Simulation summary

Task: estimate the PET-OMAD-S (machine-learned potential) result for GeBiInTe4 (I-4m2, no. 119).
Answer: formation enthalpy -0.08 eV atom⁻¹

Q: What does SevenNet-0 (machine-learned potential) give for TaNbP2 (Imm2, no. 44) (Imm2 atomic arrangement with 17% mixed pairs)?
A: The formation enthalpy is -0.93 eV atom⁻¹.

Task: estimate the SCAN result for Hf3CN2 (P21/m, no. 11) (remark: doubtful: it includes the strain energy of another functional's geometry).
Answer: formation enthalpy -1.74 eV atom⁻¹

Task: estimate the PET-MAD-S 1.6 (machine-learned potential) result for Ta2NbCN2 (Amm2, no. 38).
Answer: formation enthalpy -1.02 eV atom⁻¹

Task: estimate the GGA-PBEsol result for AuInTe2 (P3m1, no. 156).
Answer: formation enthalpy -0.09 eV atom⁻¹

Q: What does SevenNet-l3i5 (machine-learned potential) give for PbNi3SnS2 (R-3m)?
A: The formation enthalpy is -0.38 eV atom⁻¹.

Task: estimate the GGA-PBEsol result for Co4S5F3 (Imm2) (remark: doubtful: it includes the strain energy of another functional's geometry).
Answer: formation enthalpy -0.70 eV atom⁻¹

Task: estimate the SevenNet-l3i5 (machine-learned potential) result for NbMoCN (P3m1, no. 156) (P3m1 atomic arrangement with 62% mixed pairs).
Answer: formation enthalpy -0.44 eV atom⁻¹

Q: What does rVV10 give for ZrSe2 (P21/c, no. 14)?
A: The formation enthalpy is -1.23 eV atom⁻¹.

Q: What does PET-OMAD-S (machine-learned potential) give for La2ScGa9 (P-3m1)?
A: The formation enthalpy is -0.48 eV atom⁻¹.

Task: estimate the MACE-MPA-0 (machine-learned potential) result for Mg4Zn3O7 (C2/m, no. 12) (C2/m atomic arrangement with 48% mixed pairs).
Answer: formation enthalpy -2.24 eV atom⁻¹

Task: estimate the r²SCAN result for TaSiCSn (P3m1, no. 156) (remark: doubtful: it includes the strain energy of another functional's geometry).
Answer: formation enthalpy 0.51 eV atom⁻¹

Task: estimate the PBE+D4 result for Cd2ZnCl6 (P-3m1, no. 164) (remark: doubtful: it includes the strain energy of another functional's geometry).
Answer: formation enthalpy -1.18 eV atom⁻¹

Task: estimate the MACE-MPA-0 (machine-learned potential) result for ZrTaC2 (P4/mmm, no. 123).
Answer: formation enthalpy -0.78 eV atom⁻¹

Task: estimate the LDA result for Mg2ZnS2Se (Cm, no. 8).
Answer: formation enthalpy -1.20 eV atom⁻¹

Q: What does GGA-PBE give for Cd4Mg2SeS5 (P3m1) (remark: doubtful: it includes the strain energy of another functional's geometry)?
A: The formation enthalpy is -0.88 eV atom⁻¹.

Q: What does PBE+U give for Ag2FeSiO4 (Pc, no. 7)?
A: The formation enthalpy is -1.70 eV atom⁻¹.

Task: estimate the r2SCAN+rVV10 result for ZrSi3C2Ge2 (P3m1) (remark: doubtful: it includes the strain energy of another functional's geometry).
Answer: formation enthalpy 0.11 eV atom⁻¹

Task: estimate the LAK result for Sc4Ir2InAl (Pmmm, no. 47) (remark: doubtful: it includes the strain energy of another functional's geometry).
Answer: formation enthalpy -0.82 eV atom⁻¹

Task: estimate the GGA-PBE result for Ag6GeCrS8 (Pm) (remark: doubtful: it includes the strain energy of another functional's geometry).
Answer: formation enthalpy -0.20 eV atom⁻¹

Task: estimate the GGA-PBE result for TaW2Mo3 (Pm, no. 6) (remark: doubtful: it includes the strain energy of another functional's geometry).
Answer: formation enthalpy -0.05 eV atom⁻¹

Q: What does GGA-PBEsol give for Ni5Cu3Sn4 (P3m1, no. 156)?
A: The formation enthalpy is -0.10 eV atom⁻¹.

Task: estimate the SevenNet-l3i5 (machine-learned potential) result for PbAl2HfO6 (Imm2, no. 44).
Answer: formation enthalpy -2.60 eV atom⁻¹

Q: What does GGA-PBEsol give for Pb2ZrTiO6 (Fm-3m, no. 225)?
A: The formation enthalpy is -2.47 eV atom⁻¹.